{"compound": "Al2Li2GeTe6", "space_group": "C2", "method": "DD-RSH-CAM with spin-orbit coupling", "theoretical band gap [eV]": 1.7}
{"compound": "HfAs2O7", "space_group": "P21", "method": "an optimally tuned hybrid (PBE-based)", "tuned short-range Fock exchange fraction α [%]": 30.8, "WF spread Ω for the orbital used to tune the hybrid [Å²]": 0.90}
{"compound": "CsCuZrTe3", "space_group": "Cmcm", "method": "DFT (r2SCAN)", "modulus of rigidity (G) [GPa]": 17, "Young modulus [GPa]": 42}
{"compound": "RbAsSe2", "space_group": "P2_1/c", "method": "DFT (r2SCAN)", "mass per unit volume [g/cm^3]": 4.05, "energy above the convex hull of competing phases [meV/atom]": 6, "cohesive energy [eV per atom]": 2.89}
{"compound": "SrTi4(AsO4)6", "space_group": "R-3", "method": "hybrid DFT (HSE06)", "theoretical band gap [eV]": 4.9}
{"compound": "double perovskite WCdBa2O6", "method": "hybrid DFT (HSE06)", "theoretical band gap [eV]": 4.6}
{"compound": "TlInS2", "space_group": "C2/c", "method": "r2SCAN+rVV10", "modulus of rigidity (G) [GPa]": 10, "Young modulus [GPa]": 26}
{"compound": "Na3LiW2Mo4Se8", "space_group": "P-1", "method": "DFT (r2SCAN)", "heat of formation [eV per atom]": -0.8}
{"compound": "Sr4YAlO6Cl2", "space_group": "Pmma", "method": "r2SCAN+rVV10", "volume per atom [Å^3/atom]": 16}
{"compound": "FeNiB", "space_group": "Fmmm", "method": "DFT (r2SCAN)", "net spin moment [μ_B/atom]": 0.8}
{"compound": "Pb5ThHf4O15", "space_group": "R3c", "system": "(11-20) surface", "method": "DFT (r2SCAN)", "surface energy per unit area [J/m2]": 1.1}
{"compound": "Cu3La2Sr2O10", "space_group": "I4/mmm", "system": "neutral oxygen vacancy, under oxygen-rich conditions", "method": "DFT (r2SCAN)", "defect formation energy [eV]": 0.3}